{"formula": "stannite-type CdCu₂GeTe₄", "case": "uniaxial [001] strain of +2%", "xc": "HSE06", "calculated band gap [eV]": 0.63}